DFT results

gallium mononitride (GaN), substitutional manganese impurity at the gallium site adjacent to a fluorine interstitial (Mn_{Ga}–F_{i}), charge 0, spin 3/2, about Cs symmetry, nucleus: Ga with 4 N at 1.94 to 1.98 Å, 3.22 Å from the atom with the most spin; PBEsol on HSE06 geometries (remark: the isotropic part lacks core polarization); Fermi contact term for ⁶⁹Ga: 29.7 MHz; axial hyperfine coupling constant b of ⁶⁹Ga (with A∥ = a + 2b): 2.31 MHz
hafnium zirconate (HfZrO4) in Pc, no. 7, substitutional fluorine impurity at the oxygen site adjacent to a substitutional scandium impurity at the hafnium site (F_{O}–Sc_{Hf}), polar orthorhombic phase, Hf and Zr in alternate (001) planes, charge -1, spin 1/2, on the O site with 2 Hf and 1 Zr at a mean 2.11 Å, about C1 symmetry, nucleus: Hf with 7 O at 2.06 to 2.32 Å, 3.26 Å from the atom with the most spin; PBEsol on HSE06 geometries (remark: hardly checked against measurements for such a metal; the isotropic part lacks core polarization); ¹⁷⁷Hf Fermi contact hyperfine interaction: -4.50 MHz; axial part (A∥ − A_iso)/2 of the ¹⁷⁷Hf hyperfine tensor: 2.56 MHz
Zr/α-quartz SiO2(0001) (single adatom, bare siloxane-terminated surface); PBEsol (remark: the same calculation in r2SCAN+rVV10 missed its lab check on metal adatoms); energy change on adsorbing an isolated atom on the surface (negative if bound): -0.491 eV
amorphous GeSe, one Ar atom, at one cell's bottleneck, in a ring of 11 Ge and 5 Se atoms, centred 1.83 Å from the nearest atom of the undisturbed glass, closest contact Ar to Se 3.00 Å, at the transition state; r²SCAN+rVV10 (remark: a learned potential made the glass; the top is approximate, as no saddle converged); harmonic vibrational frequency of the guest's highest mode with the glass atoms frozen: 210 cm⁻¹; 2nd highest harmonic frequency of the guest (host atoms fixed): 80 cm⁻¹
hydroxylated m-HfO2(-111) termination (per nm²: 2.3 terminal OH, 2.3 μ-OH, 2.3 H2O), surface Hf atom (bonded to 6 O, and to O of the adsorbate; 1.9 Å below the adsorbate-free surface's top heavy atom) beside intact adsorbed HCOOH, surface concentration Γ = 0.76 nm⁻²; r²SCAN+rVV10 (remark: at best metastable, as a reacted form is lower); smallest bond length d(Hf–O): 2.04 angstrom; longest Hf–O bond: 2.21 angstrom; length of the Hf-O bond to the adsorbed species: 2.22 angstrom
near-interface Zn_Al in an a-Al2O3/a-InGaZnO4 stack, 0.9 Å deep in the a-Al2O3 layer measured from interface 1, bonded to 4 O; HSE06 (remark: one site in one model; this method missed its lab check); 17O isotropic hyperfine interaction at the main spin-bearing atom, charge state 0: -92.7 MHz
α-aluminum(III) oxide, substitutional calcium impurity at the aluminum site (Ca_{Al}), charge +2, spin 3/2, about C3 symmetry, nucleus: Al with 6 O at 1.80 to 2.13 Å, 2.13 Å from the atom with the most spin, mean of 3 alike; r²SCAN on HSE06 geometries (remark: the ground state is unsure); quadrupole coupling constant CQ(²⁷Al): -6.39 MHz; site spin magnetisation (Voronoi-cell integration): -0.005 electrons
bixbyite In2O3 in Ia-3, C on O's site next to Ti on In's site, charge +2, C1 symmetry, atom: the defect's C, with 1 O, 1 Ti and 2 In as neighbours; r²SCAN; largest principal self-force constant with all other atoms frozen: 29.1 eV/Å²; on-site IFC (intermediate axis, other atoms fixed): 16.5 eV/Å²; on-site force constant along the softest direction (all other atoms fixed): 4.33 eV/Å²
surface-bound CH3Br on (210)-oriented HfSi (silicon termination, axial lengths b < c < a); rev-vdW-DF2 (remark: this method missed its lab check on binding energies); harmonic-oscillator adsorption free energy at 10 Pa, 200 °C: 0.25 eV; harmonic-oscillator adsorption free energy at 10 Pa, 300 °C: 0.47 eV; harmonic-oscillator adsorption free energy at 10 Pa, 400 °C: 0.69 eV
amorphous Ga-Zn oxide (Ga:Zn = 2:1), Zn atom (with a share of the trapped electrons; neighbours O at 1.91, 2.00 and 2.35 Å; nearest metal Zn at 2.31 Å; 2.58 Å from the defect) at interstitial H (charge -1; as a hydroxyl; nearest metals Ga at 2.5 Å, Zn at 2.5 Å, Zn at 2.5 Å, Zn at 2.6 Å and Ga at 2.7 Å); LAK ΔSCF on r²SCAN geometries (remark: not checked against measurements; a learned potential made the glass; metals trap two of the electrons; includes a lasting rearrangement of the glass; without the cell's charged background, about 0.2 eV higher per unit of positive charge); Zn 2p binding energy relative to the average for zinc in the defect-free film: -0.63 eV
amorphous gallium zinc oxide with an atomic Ga:Zn ratio of 1:1, O atom (bonded to 2 Ga and 1 Zn; 3.71 Å from the defect) at an O vacancy holding two H (charge 0; as two H on metals; the missing O was bonded to 2 Ga and 1 Zn; nearest metals Ga at 1.8 Å, Ga at 1.9 Å, Zn at 2.4 Å, Zn at 2.6 Å and Ga at 3.4 Å); r²SCAN (remark: not checked against measurements; a learned potential made the glass; includes a lasting rearrangement of the glass; with the core hole its sign may differ); initial-state O 1s binding energy relative to the average for oxygen in the defect-free film: -0.26 eV; initial-state chemical shift of the O 1s XPS binding energy from the same atom's defect-free value: -0.10 eV
P on In's site near the interface of Al2O3 on In-terminated InP(001), 0.4 Å into the InP from interface 1, the upper cation-terminated (001) face of InP against Al2O3, at a site bonded to 3 O + 2 P; HSE06 (remark: one site in one model; includes a wider rearrangement of the stack; a charge may be bound only by the small cell; this method missed its lab check); effective electron correlation energy, U_eff, of the defect in charge state +1: -1.18 eV
a-Si3N4 with 4.3 NH2/nm² and 4.3 NH/nm², etch step (*N)2SiF2 + HCl(g) → (*N)SiClF2 + *NH (HCl breaking the Si-N back bond; once the site has reacted with 1 HF), 1.16 nm² slab cell, reaction at the Si with starting bonds of 1.59 and 1.60 Å to F and 1.71 and 1.73 Å to N, of which the 1.71 Å one is cleaved; r²SCAN+rVV10 (remark: not checked against measurements; its edge-sharing tetrahedra may be unusually reactive; one patch of a glass that a learned potential made; one site of one small amorphous model; the surface is metastable, as it has a lower form); ΔE_rxn from isolated reactants to product: -0.38 eV
single Sc impurity atom in fluorosilicate glass (FSG) (SiOF) with 7% F, EF = (E_VBM + E_CBM)/2; DD-PBE0 on r²SCAN geometries (remark: not checked against measurements; the glass is a bond-switching model); most stable charge state: 2 e
V_O near the a-La2O3/a-HfO2 interface, distance to interface 1 = 3.2 Å, in a-HfO2, Hf coordination number 4, EF − E_VBM(a-La2O3) = 0, μ from the O2 molecule; HISS (remark: one site in one model; the defect moves or rebonds away from this site; not converged with the cell's size; a lower structure may be missing; not checked against measurements); E_f (q = +2): -2.55 eV
iridium (Ir) in Fm-3m, no. 225, random substitution of iridium by ruthenium, c = 25.0/100 per lattice site; PBEsol; RMS atomic displacement from lattice sites: 0.02 angstrom; largest principal lattice strain in any cell vs. the perfect crystal at the same volume (±2 points): 0.1 %
amorphous In-Ga-Zn oxide (In:Ga:Zn = 2:3:1), O atom (of a hydroxyl; neighbours Zn at 2.01 Å (which has 5 O), Ga at 2.16 Å (5 O), In at 2.31 Å (5 O); H at 0.967 Å; 0.97 Å from the defect) at interstitial H (charge -1; as a hydroxyl; nearest metals Zn at 2.4 Å, In at 2.5 Å, In at 2.5 Å, Ga at 2.7 Å and Ga at 2.7 Å); r²SCAN (remark: not checked against measurements; a learned potential made the glass; metals trap two of the electrons, and in HSE06 such forms are almost never as stable as charge +1; without the cell's charged background, about 0.2 eV higher per unit of positive charge; with the core hole its sign may differ); initial-state O 1s binding energy relative to the average for oxygen in the defect-free film: 0.75 eV; initial-state chemical shift of the O 1s XPS binding energy from the same atom's defect-free value: 0.71 eV
Si(100)-(2×1) passivated with one F per dimer atom (two per dimer), etch step (*Ge)(*Si)SiF2 + F(g) → (*Ge)SiF3 + *Si• (F• breaking the Si-Si back bond; once the site has reacted with 1 F2; Ge in place of one of the site's Si neighbours), 1.18 nm² surface cell; r²SCAN+rVV10 (remark: not checked against measurements; the path was followed in a higher electronic state); reaction energy referenced to the separated reactants: -4.10 eV
hydroxylated wurtzite ZnO(0001), with 5.6 bridging OH per nm², surface Zn atom (bonded to 4 O; 1.3 Å below the adsorbate-free surface's top heavy atom) beside the adsorbed product of the step OH* + HCOOH → O2CH* + H2O, coverage 0.92 per nm²; r²SCAN ΔSCF on r²SCAN+rVV10 geometries (remark: the slab has an unscreened polarization field; the slab's own field lowers the top's lines by roughly 0.2 eV against the substrate's; its calibration, in a metal, may not carry over; the product may have lower forms); binding energy Eb of the zinc 2p3/2 level with respect to the vacuum level of the surface without adsorbates (calibrated to one measured line): 1024.76 eV
clean AlN(10-10) surface, surface Al atom (bonded to 3 N, and to Cl of the adsorbate; 0.1 Å above the adsorbate-free surface's top heavy atom; one of 5 alike) beside reacted TaCl5 (split into Cl4Ta (on Al and N) and Cl (on Al)), surface concentration Γ = 1.08 nm⁻²; PBEsol ΔSCF on r²SCAN+rVV10 geometries (remark: its lab check passed, but had no case like this; its calibration, in a metal, may not carry over; other products may be lower); binding energy Eb of the aluminum 2p3/2 level with respect to the vacuum level of the surface without adsorbates (calibrated to one measured line): 78.50 eV
amorphous gallium zinc oxide with an atomic Ga:Zn ratio of 5:1, O atom (neighbours Ga at 1.79 Å (which has 4 O), Ga at 1.96 Å (5 O), Zn at 1.97 Å (4 O)), pristine structure from quench run 8; HSE06 ΔSCF on r²SCAN geometries (remark: not checked against measurements; a learned potential made the glass); O 1s binding energy relative to the average for oxygen in the defect-free film: -0.49 eV
gaseous RhH2(GeH3)(CO)3; ωB97X-D3(BJ); net dipole moment: 2.08 D
clean TiN(100) surface, O atom (bonded to C and Si, and to Ti of the surface; O-C 1.42 Å, O-Si 1.78 Å, O-surface Ti 2.10 Å; one of 2 alike) of intact adsorbed Si(OEt)4, surface concentration Γ = 0.86 nm⁻²; PBEsol ΔSCF on r²SCAN+rVV10 geometries (remark: its lab check passed, but had no case like this; the hole is probably overscreened in this small cell); BE(O 1s) relative to the Fermi edge with single-line experimental calibration: 532.84 eV
aluminium antimonide (AlSb), substitutional strontium impurity at the aluminum site (Sr_{Al}); HSE06 (remark: not converged with the cell's size; spin-orbit coupling matters here, and is left out; a charge may not be stable; not checked against measurements); (+/0) defect level above the top of the valence band: 0.05 eV; (+/0) defect level below the bottom of the conduction band: 1.71 eV